crystal & symmetry & case & functional & remark & CBM effective mass [m_0] \\
\hline
GeSi2O6 & C2 & - & PBE & - & 0.53 \\
ordered Cd$_{0.4}$Zn$_{0.6}$Se$_{0.8}$Te$_{0.2}$ & Imm2 & under biaxial strain of -1.5% in the (001) plane & PBE & - & 0.06 \\
ordered Mg$_{0.5}$Zn$_{0.5}$O & Cm & pressure: 12 GPa & PBE+D3(BJ) & - & 0.29 \\
CdZnPt2F12 & P-1 & -4.5% biaxial strain in the (001) plane, other dimensions held & PBE+rVV10L & doubtful & 3.22 \\
AlBN$_{2}$ & Pmm2 & - & rev-vdW-DF2 & - & 0.48 \\
sinoite (Si$_{2}$N$_{2}$O) & - & under biaxial strain of +1% in the (001) plane & PBE & - & 0.45 \\
ordered In$_{0.75}$Ga$_{0.25}$Se$_{0.75}$S$_{0.25}$ & P3m1 & under biaxial strain of -1% in the (0001) plane & LDA & - & 0.08 \\
MgZn5O6 & Cm & -2.4% uniaxial strain along [100] & PBE+D3 & - & 0.20 \\
Mg$_{3}$CdZn$_{2}$O$_{6}$ (magnesium cadmium zinc oxide) & Cm & under biaxial strain of +1% in the (001) plane & LAK & - & 0.30 \\
CsGaSeTe & Fmmm & - & RPBE & doubtful & 0.49 \\
CaSc$_{2}$ZrO$_{6}$ (calcium scandium zirconium oxide) & P2$_{1}$/c & - & PBE & - & 1.41 \\
Ge3Si3N8 & P-6 & +1.5% biaxial strain in the (0001) plane, other dimensions held & PBE & - & 0.34 \\